Calculated properties

With WC, we obtain for Cs2GeClBr3 in Immm (remark: doubtful: it includes the strain energy of another functional's geometry) an E_f of -1.48 eV/atom.
Calculations on CrTi2HfN4 in Cmmm (-1% axial strain in the [010] direction) with DFT (PBEsol) yield an average volume per atom of 9.5 Å^3/atom.
With TM, we obtain for Mg3Au2Zn in Cmmm (-1% axial strain in the [010] direction) (remark: doubtful: the k-mesh, or the interpolation on it, may be too coarse) an electronic density of states near the Fermi level (within about 0.2 eV) of 0.261 states/eV per atom.
Calculations on CrSi in P213 (+3% equibiaxial strain in (110)) with r2SCAN meta-GGA (remark: doubtful: the average over energy may be far from the value at the Fermi level itself, and can even change the other way) yield an electronic density of states near the Fermi level (within about 0.2 eV) of 1.044 states/eV per atom.
Calculations on PdS5 in C2/m with DFT (PBEsol) yield a θD from elastic constants of 285.9 K.
With r2SCAN meta-GGA, we obtain for PdNi5B2 in Immm a θD from elastic constants of 453.9 K.
Calculations on HfZrO4 in I41/amd with MACE-MPA-0+D3(BJ) (machine-learned potential) yield an E_f of -3.64 eV/atom.
With DFT-LDA, we obtain for FeCoPt in P63/mmc (under 4.5 GPa) a calculated electronic band gap of 0.00 eV.
Calculations on Cs2NaCoC6N6 in Fm-3m (+1.2% equibiaxial strain in (001)) with r2SCAN meta-GGA (remark: doubtful) yield an effective mass of electrons of 6.62 m₀.
Calculations on Pd2P in Cmc21 with DFT (PBEsol) yield a θD from elastic constants of 275.5 K.
With Stillinger-Weber (force field), we obtain for wurtzite HgTe in P63mc a K0 of 42 GPa. Measurements on HgTe (F-43m) find a bulk modulus of 47.59 GPa.
With DFT-LDA, we obtain for Na2BeSnP2 in P3m1 an average volume per atom of 20.2 Å^3/atom.
With r2SCAN+rVV10, we obtain for cubic GeS in Fm-3m (under 2 GPa) (remark: doubtful) a C12 of 15.34 GPa and a Poisson's ratio (Hill) of 0.224.
With vdW-DF-cx, we obtain for Hf2O in P-3m1 a C13 of 126.3 GPa, a C33 of 319.8 GPa, a C44 of 118.5 GPa, a Poisson's ratio (Hill) of 0.263, a longitudinal wave speed cL in a polycrystal of 4.943 km s⁻¹ and a vt (polycrystal) of 2.804 km s⁻¹.
With DFT-LDA, we obtain for moganite (SiO2) in C2/c (-3% axial strain in the [100] direction) a calculated electronic band gap of 5.90 eV. When unstrained SiO2 (amorphous, fused silica) is measured, the band gap is 9.0 eV (298 K).
Calculations on Ac2O3 in P-3m1 with HSE06 hybrid DFT yield a calculated lowest direct bandgap of 5.267 eV.
Calculations on Sc4CuO7 in C2/m with MACE-MPA-0 (machine-learned potential) yield a frequency of the lowest Γ-point optical mode (negative values denote imaginary frequencies) of 20.48 cm^-1.
With SevenNet-l3i5 (machine-learned potential), we obtain for Hf4Zn2Cd5 in P2/m a K0 of 86 GPa.
Calculations on CdHg3MgTe5 in R3m (at 3 GPa) with HSE06 hybrid DFT yield a volumetric strain of -6.279 %.
Calculations on La3GdIn4 in P4/mmm with PET-OMat-S (machine-learned potential) yield a Hill shear modulus of 15.00 GPa, a Young's modulus (Voigt–Reuss–Hill average) of 40.75 GPa, a C11 of 51.48 GPa, a C12 of 45.18 GPa, a C13 of 46.05 GPa and a C33 of 53.15 GPa.
Calculations on C14H12N2S4 in P-1 with rVV10 (remark: doubtful: the cell isn't fully relaxed) yield an average volume per atom of 11.0 Å^3/atom.
With HSE06 hybrid DFT, we obtain for RbAu2PSe4 in I222 (+1.5% equibiaxial strain in (001)) (remark: doubtful: two programs disagree under PBEsol) a longest Se bond length in the first coordination shell of 2.444 angstrom.
With r2SCAN meta-GGA, we obtain for Co6Fe3Al2In in Immm (-0.75% axial strain in the [100] direction) an electronic density of states near the Fermi level (within about 0.4 eV) of 0.483 states/eV per atom, a spin polarization ratio near the Fermi energy of -23.85 %, a maximum local spin moment of 2.993 μB, an elastic strain energy of 0.515 meV atom⁻¹ and an axial stress under uniaxial loading (tensile positive) of -2.018 GPa.
Calculations on MgCd2Sn3O6 in P4mm with DFT-LDA yield a calculated lowest direct bandgap of 0.784 eV.
With HSE06 hybrid DFT, we obtain for Li2ZnTi3O8 in P213 a calculated lowest direct bandgap of 4.943 eV.
With LDA (VWN)+SOC, we obtain for TaMo3 in Fm-3m an electronic density of states near the Fermi level (within about 0.2 eV) of 0.495 states/eV per atom and a ⟨vF⟩ of 6.764 10⁵ m/s.
Calculations on HfTi3MoSe10 in P3m1 with rev-vdW-DF2 yield an average volume per atom of 21.7 Å^3/atom.
Calculations on C6H6N2OSe2 in P21 with HSE06+D3(BJ) (remark: doubtful: it includes the strain energy of another functional's geometry) yield an E_f of 0.04 eV/atom.
Calculations on Al6Se3S2 in R-3m (fixed In6Se3S2 cell) with DFT-LDA yield an electronic density of states near the Fermi level (within about 0.4 eV) of 0.195 states/eV per atom.
With HSE06+D3(BJ), we obtain for C18H12N2S2 in P-1 an average volume per atom of 10.5 Å^3/atom.
With HSE06 hybrid DFT, we obtain for Cs4AuI2Cl in P-1 (fixed Rb4AuI2Cl cell) a calculated lowest direct bandgap of 3.941 eV.
Calculations on NbPtCu4 in F-43m with PET-MAD-S 1.6 (machine-learned potential) yield a longitudinal wave speed cL in a polycrystal of 5.179 km s⁻¹, a vt (polycrystal) of 2.711 km s⁻¹ and a θD from elastic constants of 385.6 K.